WSiC2 (space group R3m) by DFT (PBEsol) -> bulk elastic modulus 233 GPa
Ag1 Ca1 Rh1 (space group #74) by WC -> density of states N(E) averaged over approximately E_F ± 0.2 eV 0.743 states/eV per atom
TiPd2 (space group I4/mmm), +2% uniaxial strain along [100] by PBEsol+DMFT -> largest paramagnetic-state d-shell local moment at long times 0.140 Bohr magnetons, largest equal-time local magnetic moment of any d shell 1.589 Bohr magnetons, quasiparticle mass enhancement factor m*/m_b 1.144
ordered Ba0.2Sr0.8O (space group #12) by DFT (LDA) -> formation energy -3.0 eV atom⁻¹